Simulation summary

| Crystal | Space group | Case | Method | Remark | Result |
|---|---|---|---|---|---|
| BiGd3O7 | #63 | - | EV93 | - | largest spin moment on one atom 6.751 μB |
| Ga3AlLa4O12 | #2 | - | DFT-HSE06 | - | formation energy -2.96 eV per atom |
| In3CoSc3Ge2 | #189 | - | DFT-r2SCAN | - | formation energy -0.54 eV per atom |
| GaSrSiH | #156 | (11-20)-oriented surface, slab thickness = 4.2 Å | DFT-PBEsol | - | electron affinity 3.34 eV |
| Y2IrPdC | P4/mmm | neutral Pd vacancy, 40-atom cell | r2SCAN+SOC | - | density of states within about 0.4 eV of the Fermi level 0.395 states/eV per atom |
| RhTi2 | #139 | Mg_Rh center, 1 out of 9 | DFT-PBEsol | - | density of states within about 0.4 eV of the Fermi level 0.671 states/eV per atom |
| ordered Cd0.6Hg0.4Te | #8 | - | DFT-HSE06 | - | computed widest gap near the Fermi level 0.821 eV; computed gap between filled and empty levels 0.821 eV |
| Ba2SrSeO6 | Fm-3m | (110) surface, 11.8 Å film | DFT-HSE06 | - | electron affinity 2.36 eV |
| Ru2NiAl3 | P4/mmm | - | r2SCAN+rVV10 | - | volume 12.7 Å³ per atom |
| CuAl2O4 | I41/amd | Cd substituting for Cu, 1 in 4 | DFT-PBEsol | - | lattice constant a 5.787 Å; lattice constant c 8.106 Å; mean distance from the doped site to its 4 nearest neighbours 2.076 Å; change in volume per atom 2.963 % |
| Ba4PBiO | I4mm | (100) surface, 10.2 Å film | HISS+SOC | - | electron affinity 1.49 eV |
| ZrSn3S7Se | Pm | - | DFT (LDA) | - | computed widest gap near the Fermi level 0.225 eV; computed gap between filled and empty levels 0.225 eV |
| Mg2Mn2Te3Se | Fmm2 | - | CAM-B3LYP | not the ground state | largest spin moment on one atom 4.480 μB |
| TiHf2S5Se | #8 | free-standing 2D crystal, thickness of 2 layers | DFT (LDA) | - | electron affinity 5.80 eV |
| Pd4CoCu3O8 | R-3m | - | DFT-HSE06 | - | computed band gap 0.00 eV |
| In3PdSc4 | - | slab model of the (110) surface, around 9 Å in thickness, indices relative to the ordered structure's axes, outermost In exchanged for Al | HSE12s | - | work function 3.73 eV |